Calculated properties

Ti<sub>4</sub>Bi<sub>4</sub>SrO<sub>15</sub> (Cmc2<sub>1</sub>, #36) was studied in r2SCAN shifted to the HSE06 gap+SOC, where its n<sub>a</sub>(589 nm) equals 2.44, its index of refraction along b at a wavelength of 589 nm equals 2.50 and its index of refraction along c at a wavelength of 589 nm equals 2.42.

Dy<sub>2</sub>O<sub>6</sub>S (C2/c, #15) was studied in r2SCAN shifted to the HSE06 gap, where its refractive index n at 589 nm for polarisation normal to (100) equals 1.84, its index of refraction along c at a wavelength of 589 nm equals 1.89 and its index of refraction along b at a wavelength of 589 nm equals 1.89.

Sn2ICl3 (C2/m) was studied in r2SCAN+rVV10 shifted to the HSE06 gap, where its refractive index at 589 nm for light polarized at 10° to a equals 2.17, its n(589 nm) at 37° from c equals 2.36 and its index of refraction along b at a wavelength of 589 nm equals 2.38.

Within r2SCAN shifted to the HSE06 gap, NpBa<sub>3</sub>O<sub>6</sub> (C2/m, #12) is found to have an index of refraction along b at a wavelength of 589 nm of 1.97, a refractive index at 589 nm for light polarized at 5° to a of 1.98 and a principal refractive index at 589 nm (axis nearly normal to the ab plane) of 2.00.

LiP4N7 (Pmn21) was studied in r2SCAN shifted to the HSE06 gap, where its n<sub>a</sub>(589 nm) equals 1.97, its index of refraction along b at a wavelength of 589 nm equals 1.93 and its index of refraction along c at a wavelength of 589 nm equals 1.95.

Within r2SCAN+rVV10 shifted to the HSE06 gap, C<sub>10</sub>H<sub>10</sub>N<sub>2</sub>O<sub>4</sub> (P-1, #2) is found to have a refractive index n at 589 nm for polarisation normal to (100) of 1.50, an index of refraction along c at a wavelength of 589 nm of 1.83 and a 589 nm refractive index along an indicatrix axis inclined at 14° to b of 2.00.

PrLaLi<sub>2</sub>O<sub>2</sub>Se<sub>2</sub> (P4mm, #99) was studied in r2SCAN shifted to the HSE06 gap, where its n<sub>⊥c</sub> (λ = 589 nm) equals 2.36 and its index of refraction along c at a wavelength of 589 nm equals 2.28.

Within r2SCAN+U shifted to the HSE06 gap, AlFeCa<sub>2</sub>O<sub>5</sub> (Ima2, #46) is found to have a n<sub>a</sub>(589 nm) of 1.88, an index of refraction along b at a wavelength of 589 nm of 2.00 and an index of refraction along c at a wavelength of 589 nm of 1.98. In the lab, it shows a refractive index of 2.01 (brownmillerite).

Al<sub>2</sub>Ca<sub>5</sub>Si<sub>2</sub>N<sub>8</sub> (Pbcn, #60) was studied in r2SCAN shifted to the HSE06 gap, where its n<sub>a</sub>(589 nm) equals 2.17, its index of refraction along b at a wavelength of 589 nm equals 2.21 and its index of refraction along c at a wavelength of 589 nm equals 2.17.

Sn<sub>2</sub>MnSbO<sub>8</sub> (Cmmm, #65) was studied in r2SCAN+U shifted to the HSE06 gap, where its n<sub>a</sub>(589 nm) equals 2.09, its index of refraction along b at a wavelength of 589 nm equals 1.98 and its index of refraction along c at a wavelength of 589 nm equals 2.07.

YLiI<sub>4</sub> (C2/m, #12) was studied in r2SCAN+rVV10 shifted to the HSE06 gap, where its n<sub>a</sub>(589 nm) equals 2.11, its index of refraction along b at a wavelength of 589 nm equals 2.15 and its index of refraction at 589 nm for light polarized perpendicular to the ab-plane equals 2.20.

Within r2SCAN+rVV10 shifted to the HSE06 gap, PbLiRbSe<sub>2</sub> (C2/m, #12) is found to have a n(589 nm) at 37° from c of 2.45, an index of refraction along b at a wavelength of 589 nm of 2.55 and a refractive index at 589 nm for light polarized at 34° to a of 2.71.